DFT results

adsorbate-free Mo(110), surface Mo atom (bonded to 10 Mo, and to C of the adsorbate; 0.1 Å above the adsorbate-free surface's top heavy atom; one of 2 alike) beside intact adsorbed CH2, adsorbed at an areal density of 0.89/nm² by r2SCAN ΔSCF on r2SCAN+rVV10 geometries → core-level Mo 3d5/2 binding energy (from the Fermi level, calibrated to one measured line) 227.78 eV, core-level Mo 3d5/2 binding-energy shift (relative to the substrate's own line) -0.12 eV, initial-state part of the Mo 3d5/2 shift (relative to the substrate's own line) 0.01 eV, final-state (screening) part of the Mo 3d5/2 shift (relative to the substrate's own line) -0.13 eV